Calculated properties

SrHgS₂ (space group R3̄m) by r2SCAN meta-GGA => ρ 4.31 g/cm^3, ΔE vs. competing phases 67 meV/atom, E_coh per atom 3.34 eV/atom
TlCaF₅·H₂O (111̄) surface (space group Cm) by r2SCAN+rVV10 (remark: may be polar) => surface energy σ 0.5 J/m^2
sodium stannate (Na₂SnO₃) (space group C2/c) by r2SCAN meta-GGA => K0 94 GPa
CaAl2O4 (space group Pmmn) by r2SCAN meta-GGA => magnetization M 0.0 μB/atom